DFT results

La2O3(0001) [P-3m1] contacted by ScAl3(111) [Pm-3m] was studied in r2SCAN+rVV10 with HSE06 band edges (remark: this method failed a lab check: a barrier's change between two metals on one substrate), where its electron injection barrier equals 1.06 eV and its hole injection barrier equals 4.22 eV.
Within HSE, MgSiAs2(110) [I-42d]/AgGaSe2(110) [I-42d], lattice match 2 (remark: this method missed its lab check) is found to have a band offset VBM(MgSiAs2) − VBM(AgGaSe2) of 0.25 eV and a band offset CBM(MgSiAs2) − CBM(AgGaSe2) of 0.60 eV.